Calculated properties

cubic BaH<sub>2</sub> (Fm-3m, no. 225)
functional: PBE+D3(BJ)
remark: doubtful: it includes the strain energy of another functional's geometry
formation energy: -0.52 eV per atom
experiment: BaH2 (distorted PbCl2 type, Pnma): formation enthalpy -40.9 kcal/mol, or -0.591 eV/atom

cubic ordered Sn<sub>0.375</sub>Si<sub>0.125</sub>Ge<sub>0.5</sub> (P-43m, no. 215)
functional: rev-vdW-DF2
formation energy: 0.07 eV per atom